Computed values

Formula, Case, Theory, Remark, Initial-state O 1s binding energy relative to the average for oxygen in the defect-free film [eV], "O 1s BE shift (initial state only, same atom, defective minus pristine) [eV]"
"InGaZnO4 (amorphous, quench rate = 3 K/ps)", "O atom (bonded to 1 In, 1 Ga and 2 Zn; 2.90 Å from the defect) at an O vacancy holding one H (charge +1; as H on metal; the missing O was bonded to 3 Ga; nearest metals Ga at 1.6 Å, Ga at 2.1 Å, Ga at 2.7 Å, Ga at 2.8 Å and In at 3.3 Å)", r2SCAN, "not checked against measurements; a learned potential made the glass; includes a lasting rearrangement of the glass; without the cell's charged background, about 0.2 eV higher per unit of positive charge; with the core hole its sign may differ", -0.03, -0.19